We ran r2SCAN+SOC on BaAgCuSeS (C2/m) (remark: doubtful: the cell and its end members may not have kept one structure) and found that its BaAgCuSe₂–BaAgCuS₂ mixing energy (Cmme endmembers as reference) is 7.526 meV per atom.